First-principles data

Calculations on Y,H-codoped monoclinic Hf0.5Zr0.5O2 (P21/c) with Y on 3.12% of cation sites and H on 1.56% of anion sites (zero pressure, one Zr16Hf15YO63H SQS) with HSE06 on r²SCAN+rVV10 geometries (remark: not checked against measurements) yield a ΔE_HOMO relative to the polar Pca2_1 phase, aligned at the anions of 0.01 eV and a conduction band minimum relative to that of the polar Pca21 phase (aligned at the anions) of -0.23 eV.
Calculations on N,H-codoped monoclinic ZrO2 (P21/c) with N on 1.56% and H on 1.56% of anion sites (unstrained Zr32O62NH supercell) with HSE06 on r²SCAN+rVV10 geometries (remark: not checked against measurements) yield a ΔE_HOMO relative to the polar Pca2_1 phase, aligned at the anions of -0.11 eV and a conduction band minimum relative to that of the polar Pca21 phase (aligned at the anions) of -0.16 eV.
Calculations on m-phase HfO2 (P21/c) containing calcium at 3.12% and niobium at 6.25% of all cations (zero pressure, one Hf29Nb2CaO64 SQS) with HSE06 on r²SCAN+rVV10 geometries (remark: not checked against measurements) yield a ΔE_HOMO relative to the polar Pca2_1 phase, aligned at the anions of 0.00 eV and a conduction band minimum relative to that of the polar Pca21 phase (aligned at the anions) of -0.03 eV.